Calculated properties

Compound & Symmetry & System & Theory & Wavenumber below which vibrational modes carry 50% of the heat current [cm⁻¹] & Wavenumber below which vibrational modes carry 90% of the heat current [cm⁻¹] \\
\hline
Mg2ZnWN4 & I-42m & at 600 K & r2SCAN & 73 & 149 \\
BaSrF$_{4}$ & I4$_{1}$/amd & T/K = 300 & r2SCAN & 49 & 180 \\
Cu$_{2}$SO$_{4}$ (copper(I) sulfate) & C2/c & T/K = 300 & r2SCAN & 47 & 268 \\
MgPd3O6 & Cmmm & at 300 K & r2SCAN & 79 & 235 \\